DFT results

| formula | space group | theory | intensity reflection coefficient at 450 nm [%] | intensity reflection coefficient at 550 nm [%] | intensity reflection coefficient at 633 nm [%] | intensity reflection coefficient at 650 nm [%] |
|---|---|---|---|---|---|---|
| NaPuBe2H8 | P-3 | DFT-r2SCAN | 11 | 10 | 11 | 11 |
| Co$_3$PdSc$_4$ | P4/mmm, tetragonal | DFT-r2SCAN | 49 | 42 | 42 | 43 |
| B$_8$Rh$_{18}$Zn$_{11}$ | P4/mbm, tetragonal | DFT-r2SCAN | 47 | 49 | 51 | 52 |
| B$_{10}$Ca$_2$Pt | Pbam, orthorhombic | DFT-r2SCAN | 44 | 41 | 42 | 42 |